Formula	Case	Functional	Remark	NQCC C_Q for ¹⁷O [MHz]	η (EFG)
amorphous InGaO_x (In/Ga = 1/5)	O atom (bonded to 1 In and 2 Ga; 3.75 Å from the defect) at interstitial H (charge +1; as a hydroxyl; nearest metals Ga at 2.3 Å, Ga at 2.5 Å, Ga at 2.5 Å, Ga at 2.7 Å and Ga at 3.2 Å)	r²SCAN	such values missed their lab check; a learned potential made the glass	5.57	0.16